PBEsol on r²SCAN geometries predicts that an K atom occupying an Hf site in amorphous Hf41Si11N48 (mean over sites) (remark: not checked against measurements; a learned potential made the glass; some hops differ from the host atom's; sites were chosen for an easy hop of the host's atom) has a dopant–vacancy pair binding energy, adjacent Hf vacancy, positive if attractive of 0.42 eV.
RPBE on r²SCAN geometries predicts that an Zr atom occupying an Hf site in amorphous Hf41Si11N48 (mean over sites) (remark: not checked against measurements; a learned potential made the glass; sites were chosen for an easy hop of the host's atom) has a dopant–vacancy pair binding energy, adjacent Hf vacancy, positive if attractive of 0.00 eV, a vacancy-mediated migration barrier into an adjacent Hf vacancy of 1.62 eV and an activation energy of the vacancy hop relative to that of Hf itself (difference in barriers minus vacancy binding) of -0.03 eV.